Within r2SCAN meta-GGA, Co3NiRh4 (No. 139) is found to have a states at the Fermi level per eV per atom of its element (Co 3d) of 0.85, a states at the Fermi level per eV per atom of its element (Ni 3d) of 0.74 and a states at the Fermi level per eV per atom of its element (Rh 4d) of 0.71.

Sc3Ru3Sn2Si (P-62m) was studied in r2SCAN meta-GGA, where its plasma frequency equals 2.82 eV, its rms Fermi velocity equals 4.48 ×10⁵ m/s, its resistivity times mean free path equals 28.9 ×10⁻¹⁶ Ω m², its lowest plasma frequency equals 0.54 eV, its highest plasma frequency equals 4.82 eV and its resistivity times mean free path along best axis equals 9.89 ×10⁻¹⁶ Ω m².

TiTaFe2 (No. 123) was studied in r2SCAN meta-GGA, where its field gradient Vzz (Ti) equals 0.62 ×10²¹ V/m², its field gradient's asymmetry (Ti) equals 0.00, its quadrupole coupling size (Ti) equals 3.73 MHz, its highest NQR line (Ti) equals 0.800 MHz, its field gradient Vzz (Ta) equals -3.60 ×10²¹ V/m² and its field gradient's asymmetry (Ta) equals 0.00.

Sr4Mg3Pd2 (No. 12) was studied in r2SCAN meta-GGA, where its absorption of a small sphere in water (400 to 700 nm) equals 45 μm²/μm³ and its absorption of a small sphere in water (700 to 1350 nm) equals 5.8 μm²/μm³.